{"compound": "amorphous Si2N2O functionalized with NH2 at 1.7/nm², OH at 3.4/nm² and NH at 3.4/nm²", "system": "reaction N-H* + PH3 → N-PH2* + H2, supercell area 1.18 nm², p_gas = 10 Pa", "method": "transition-state theory on ωB97M-V//r²SCAN+rVV10", "remark": "r2SCAN+rVV10 missed its lab check on sticking probabilities; its edge-sharing tetrahedra may be unusually reactive; one patch of a glass that a learned potential made; the slab has a lower form", "base-10 logarithm of the per-site net rate in s⁻¹ at 150 °C, assuming no competing reactions": -25.9, "base-10 logarithm of the per-site net rate in s⁻¹ at 250 °C, assuming no competing reactions": -21.0, "base-10 logarithm of the per-site net rate in s⁻¹ at 350 °C, assuming no competing reactions": -17.6, "base-10 logarithm of the per-site net rate in s⁻¹ at 450 °C, assuming no competing reactions": -15.1}
{"compound": "clean (111) surface of copper", "system": "reaction [C4H9S]* + HfI4 → I* + [C4H9S]HfI3 at a full inhibitor layer of butanethiol (bound by BuSH → C4H9S* + ½ H2; 6.1 per nm²), supercell area 1.48 nm², p_gas = 10 Pa", "method": "transition-state theory on rev-vdW-DF2//r²SCAN+rVV10", "remark": "not checked against measurements; a higher saddle may lie on the way; a surface atom is drawn up, over an unknown barrier; an inhibitor lifts off the surface, over an unknown barrier; from a constrained structure, not a true saddle; includes a rearrangement of the surface; the top may be a constrained point on the way into the layer; with estimated vibrations", "base-10 logarithm of the per-site net rate in s⁻¹ at 150 °C, assuming no competing reactions": -23.8, "base-10 logarithm of the per-site net rate in s⁻¹ at 250 °C, assuming no competing reactions": -19.5, "base-10 logarithm of the per-site net rate in s⁻¹ at 350 °C, assuming no competing reactions": -16.6}
{"compound": "a-Al2O3 with a surface OH coverage of 7.2 per nm²", "system": "reaction [C4H9O3P]H* + MoOCl4 → [C4H9O3P]MoOCl3* + HCl at a full inhibitor layer of butylphosphonic acid (bound by BuPO3H2 + OH* → PC4H10O3* + H2O; 5.4 per nm²), supercell area 1.11 nm², p_gas = 10 Pa", "method": "transition-state theory on HSE06-D3(BJ)//r²SCAN+rVV10", "remark": "not checked against measurements; a chelated product may be lower; from a constrained structure, not a true saddle; one patch of a glass that a learned potential made; other bonds change too; the reference layer relaxed to a lower form; the slab has a lower form; the true top may be higher; with estimated vibrations", "base-10 logarithm of the per-site net rate in s⁻¹ at 250 °C, assuming no competing reactions": -10.3, "base-10 logarithm of the per-site net rate in s⁻¹ at 400 °C, assuming no competing reactions": -8.1, "base-10 logarithm of the per-site net rate in s⁻¹ at 550 °C, assuming no competing reactions": -6.7}
{"compound": "amorphous Si3N4 with 4.3×10¹⁴ cm⁻² NH2 and 4.3×10¹⁴ cm⁻² NH", "system": "reaction N-H* + Ru(tmm)(CO)3 → N-Ru(CO)3(tmm·H)* (Ru(tmm)(CO)3 = tricarbonyl(trimethylenemethane)ruthenium), supercell area 1.16 nm², p_gas = 10 Pa", "method": "transition-state theory on ωB97M-V//r²SCAN+rVV10", "remark": "r2SCAN+rVV10 missed its lab check on sticking probabilities; its edge-sharing tetrahedra may be unusually reactive; one patch of a glass that a learned potential made; the adsorbed and transition states count from slightly different forms of the surface; the product can fall back, so it assumes a further step that takes 1 s; the reference surface relaxed to a lower form; the saddle may be that of another motion; the slab has a lower form; with estimated vibrations", "base-10 logarithm of the per-site net rate in s⁻¹ at 150 °C, assuming no competing reactions": -8.9, "base-10 logarithm of the per-site net rate in s⁻¹ at 250 °C, assuming no competing reactions": -9.8, "base-10 logarithm of the per-site net rate in s⁻¹ at 350 °C, assuming no competing reactions": -10.4, "base-10 logarithm of the per-site net rate in s⁻¹ at 450 °C, assuming no competing reactions": -10.8}
{"compound": "clean (110) surface of tungsten", "system": "reaction Mo(cht)(CO)3 → Mo(cht)(CO)2* + CO* (Mo(cht)(CO)3 = tricarbonyl(cycloheptatriene)molybdenum) at a full inhibitor layer of 3-hexyne (bound by hexyne → C6H9* + ½ H2; 3.4 per nm²), less one molecule per cell,, supercell area 1.48 nm², p_gas = 10 Pa", "method": "transition-state theory on r²SCAN+rVV10", "remark": "not checked against measurements; a spectator ligand has slipped on or left its metal; from a constrained structure, not a true saddle; the rate leaves out the wait in a deeper state, so may be far too fast; the top may be a constrained point on the way into the layer; with estimated vibrations", "base-10 logarithm of the per-site net rate in s⁻¹ at 150 °C, assuming no competing reactions": 1.9, "base-10 logarithm of the per-site net rate in s⁻¹ at 250 °C, assuming no competing reactions": 0.6, "base-10 logarithm of the per-site net rate in s⁻¹ at 350 °C, assuming no competing reactions": -0.2}
{"compound": "a-SiO2 with a surface OH coverage of 4.1 per nm²", "system": "reaction Ru(chd)(CO)3 → Ru(chd)(CO)2* + CO (Ru(chd)(CO)3 = tricarbonyl(1,3-cyclohexadiene)ruthenium) at a full inhibitor layer of butylphosphonic acid (bound by BuPO3H2 + OH* → PC4H10O3* + H2O; 3.4 per nm²), supercell area 1.45 nm², p_gas = 10 Pa", "method": "transition-state theory on r²SCAN+rVV10", "remark": "not checked against measurements; from a constrained structure, not a true saddle; one patch of a glass that a learned potential made; the final products' energy is unknown; the slab has a lower form; with estimated vibrations", "base-10 logarithm of the per-site net rate in s⁻¹ at 150 °C, assuming no competing reactions": -41.1, "base-10 logarithm of the per-site net rate in s⁻¹ at 250 °C, assuming no competing reactions": -33.3, "base-10 logarithm of the per-site net rate in s⁻¹ at 350 °C, assuming no competing reactions": -28.0}
{"compound": "clean (0001) surface of ruthenium", "system": "reaction Ru(PhEt)(Et-chd) → Ru(PhEt)* + Et-chd* (Ru(PhEt)(Et-chd) = (1-ethyl-1,4-cyclohexadiene)(ethylbenzene)ruthenium) at a full inhibitor layer of acetic acid (bound by AcOH → C2H3O2* + ½ H2; 7.6 per nm²), supercell area 1.57 nm², p_gas = 10 Pa", "method": "transition-state theory on r²SCAN+rVV10", "remark": "not checked against measurements; a structure isn't fully relaxed; a surface atom is drawn up, over an unknown barrier; from a constrained structure, not a true saddle; its electronic state is in doubt; the final products' energy is unknown; with estimated vibrations", "base-10 logarithm of the per-site net rate in s⁻¹ at 150 °C, assuming no competing reactions": -70.8, "base-10 logarithm of the per-site net rate in s⁻¹ at 250 °C, assuming no competing reactions": -57.3, "base-10 logarithm of the per-site net rate in s⁻¹ at 350 °C, assuming no competing reactions": -48.1}
{"compound": "clean (0001) surface of cobalt", "system": "reaction Hf(NMe2)4 → C8H23HfN4* + H* (by C-H scission; Hf(NMe2)4 = tetrakis(dimethylamido)hafnium) at a full inhibitor layer of ethanol (bound by EtOH → C2H5O* + ½ H2; 5.4 per nm²), supercell area 1.47 nm², p_gas = 10 Pa", "method": "transition-state theory on rev-vdW-DF2//r²SCAN+rVV10", "remark": "not checked against measurements; an unconfirmed saddle; assumes that the H is carried off; the inhibitors move aside, over an unknown barrier; with estimated vibrations", "base-10 logarithm of the per-site net rate in s⁻¹ at 150 °C, assuming no competing reactions": -21.6, "base-10 logarithm of the per-site net rate in s⁻¹ at 250 °C, assuming no competing reactions": -18.5, "base-10 logarithm of the per-site net rate in s⁻¹ at 350 °C, assuming no competing reactions": -16.4}
{"compound": "clean (110) surface of molybdenum", "system": "reaction [O]* + Mo(CO)6 → [O]Mo(CO)5* + CO at a full inhibitor layer of butanoic acid (bound by nPrCOOH → C4H7O* + O* + ½ H2; 3.9 per nm²), supercell area 1.54 nm², p_gas = 10 Pa", "method": "transition-state theory on r²SCAN+rVV10", "remark": "not checked against measurements; an unconfirmed saddle; the separated products may be too high; with estimated vibrations", "base-10 logarithm of the per-site net rate in s⁻¹ at 150 °C, assuming no competing reactions": -16.4, "base-10 logarithm of the per-site net rate in s⁻¹ at 250 °C, assuming no competing reactions": -14.0, "base-10 logarithm of the per-site net rate in s⁻¹ at 350 °C, assuming no competing reactions": -12.3}
{"compound": "bare TiN(100)", "system": "reaction [C6H5N]H* + MoCp2H2 → [C6H5N]MoH(C5H5)2* + H2 (MoCp2H2 = bis(cyclopentadienyl)dihydridomolybdenum) at a full inhibitor layer of aniline (bound by aniline → C6H6N* + ½ H2; 4.5 per nm²), less one molecule per cell,, 1.78 nm² cell, gas at 10 Pa", "method": "transition-state theory on rev-vdW-DF2//r²SCAN+rVV10", "remark": "not checked against measurements; a higher saddle may lie on the way; a spectator ligand has slipped on or left its metal; an unconfirmed saddle; other bonds change too; with estimated vibrations", "base-10 logarithm of the per-site net rate in s⁻¹ at 150 °C, assuming no competing reactions": -39.1, "base-10 logarithm of the per-site net rate in s⁻¹ at 250 °C, assuming no competing reactions": -31.8, "base-10 logarithm of the per-site net rate in s⁻¹ at 350 °C, assuming no competing reactions": -26.8}
{"compound": "a-HfO2 with a surface OH coverage of 6.7 per nm²", "system": "reaction O-H* + MoO2Cl2 → O-MoO2Cl* + HCl, supercell area 1.19 nm², p_gas = 10 Pa", "method": "transition-state theory on rev-vdW-DF2//r²SCAN+rVV10", "remark": "this method missed its lab check on sticking probabilities; a lower path may exist; one patch of a glass that a learned potential made; with estimated vibrations", "base-10 logarithm of the per-site net rate in s⁻¹ at 150 °C, assuming no competing reactions": 4.2, "base-10 logarithm of the per-site net rate in s⁻¹ at 250 °C, assuming no competing reactions": 4.2, "base-10 logarithm of the per-site net rate in s⁻¹ at 350 °C, assuming no competing reactions": 4.2, "base-10 logarithm of the per-site net rate in s⁻¹ at 450 °C, assuming no competing reactions": 4.0}